compound; space group; system; theory; remark; highest-frequency Γ mode without LO–TO splitting [cm⁻¹]
intermetallic Mg₄NiCu; I422; -; DFT-HSE06; without LO-TO splitting; 276
intermetallic Nb₃W₂Mo; P2/m; uniaxially strained by +2.25% along [001]; DFT-HSE06; without LO-TO splitting; 246
silver zinc germanide (AgZnGe); F4̄3m; -; DFT-HSE06; without LO-TO splitting; 164
α′-Ag₃In; Pm3̄m; uniaxially strained by -0.5% along [111]; DFT-r2SCAN; "doubtful: the k-mesh, or the interpolation on it, may be too coarse; without LO-TO splitting"; 148